First-principles data

[EV93] AgAuBr5 (space group C2/m, No. 12), +1.6% biaxial strain in the (100) plane: density of states within about 0.2 eV of the Fermi level = 0.392 states/eV per atom
[PET-MAD-S 1.6 (machine-learned potential)] Ag2KRbTe2 (space group P-3m1, No. 164): volume = 33 Å³ per atom
[MS0] Cd4Zn4Se7Te (space group Pmm2) (remark: doubtful: it includes the strain energy of another functional's geometry): energy of formation = -0.6 eV per atom
[PBEsol] Sr4Sb2Se (space group I4/mmm, No. 139): theoretical smallest direct gap = 0.583 eV
[WC] Sn3In2Mg3 (space group Immm, No. 71): theoretical band gap = 0.0 eV
[HSE06] PbSnTe2 (space group P-1), C2/m order (remark: doubtful: it includes the strain energy of another functional's geometry): energy relative to the Amm2 order = 0.863 meV/atom
[HSE06] NiNb7 (space group R-3m, No. 166), +0.5% uniaxial strain along [11-20]: theoretical band gap = 0.0 eV
[PBEsol] PbZnAg2Ba (space group Imm2, No. 44): elastic Debye temperature = 160.1 K
[PBEsol] Au2Ti (space group P6/mmm, No. 191): elastic Debye temperature = 224.8 K
[HSE06] AuCd-type PtMo: density of states within about 0.2 eV of the Fermi level = 0.419 states/eV per atom, mean Fermi velocity = 5.556 10⁵ m/s
[MACE-MPA-0 (machine-learned potential)] Ti3Al3CN5 (space group P3m1): bulk modulus = 230 GPa
[r2SCAN] GaNb4C2 (space group R-3m, No. 166), +2% uniaxial strain along [11-20]: theoretical band gap = 0.0 eV
[EAM (force field)] Co2Pt4Ni3 (space group C2/m) (remark: without LO-TO splitting): top optical phonon = 260 cm⁻¹
[EAM (force field)] θ-CuAl2, -1.5% uniaxial strain along [100]: energy relative to the unstrained cell = 1.627 meV/atom, uniaxial stress, positive in tension = -2.364 GPa
[LDA] BaSiP2O8 (space group C2/m) (remark: doubtful: it includes the strain energy of another functional's geometry): energy of formation = -3.0 eV per atom
[SCAN] TiPtGe (space group P4/nmm): density of states within about 0.2 eV of the Fermi level = 0.285 states/eV per atom
[PBEsol] SrGeF (space group R-3m, No. 166): bulk modulus = 60 GPa
[HSE06] SrGe2I6 (space group C2/m, No. 12), +1% biaxial strain in the (001) plane: theoretical band gap = 2.9 eV
[r2SCAN+D3(BJ)] BTe (space group P-3m1, No. 164), on the lattice of BSe: reflectance at 589 nm = 30.10 %, refractive index at 589 nm = 3.431, extinction coefficient at 589 nm = 0.003, refractive index at 193 nm = 2.127, extinction coefficient at 193 nm = 2.896
[WC] PtCo (space group P4/nmm, No. 129): density of states within about 0.2 eV of the Fermi level = 1.013 states/eV per atom, mean Fermi velocity = 3.729 10⁵ m/s, spin polarisation near the Fermi level = -47.38 %, largest spin moment on one atom = 1.833 μB [measured: PtCo (CuAuI type, P4/mmm): ordered moment 1.6 μB (for Co, atomically ordered)]
[MS-B86bl] AlGa5N2As4 (space group Cm, No. 8) (remark: doubtful: it includes the strain energy of another functional's geometry): energy of formation = -0.2 eV per atom
[LDA] BiSnInPd3 (space group R3, No. 146) (remark: doubtful): density of states within about 0.2 eV of the Fermi level = 0.391 states/eV per atom
[r2SCAN] GaBPAs (space group R3m, No. 160), -1.2% biaxial strain in the (0001) plane: lowest optical phonon at the zone centre (negative if imaginary) = 106.9 cm⁻¹
[B3PW91] AlIn3As2Sb2 (space group P-4m2, No. 115): theoretical smallest direct gap = 0.775 eV
[PBEsol] In3Nb4 (space group I4/mmm, No. 139), on the lattice of Nb4Al3: theoretical band gap = 0.0 eV
[HSE06+D3] C16H24Cl2N2O4 (space group P-1, No. 2), -2% biaxial strain in the (001) plane: longest distance from O to its first shell of neighbours = 1.259 Å, strain normal to the (001) plane = 2.243 %
[PBEsol] InAgNiCu (space group Pmm2, No. 25): energy of formation = 0.0 eV per atom
[r2SCAN] Cu3Sr2O5 (space group Cmmm, No. 65): theoretical band gap = 0.0 eV
[r2SCAN] CuAg2PS4 (space group Fmm2, No. 42): volume = 20 Å³ per atom
[BEEF-vdW] SnPTe3 (space group Pm, No. 6), Pm order with 67% unlike pairs (remark: doubtful: it includes the strain energy of another functional's geometry): energy relative to the P21/m order = 18.55 meV/atom
[HSE06] hexagonal diamond Si (space group P6_3/mmc, No. 194), +1.5% shear strain between [0001] and [1-100]: mean distance to the nearest neighbour = 2.347 Å, shortest distance from Si to its first shell of neighbours = 2.346 Å, longest distance from Si to its first shell of neighbours = 2.369 Å
[optB86b-vdW] C6H16O14 (space group P-1): theoretical smallest direct gap = 5.303 eV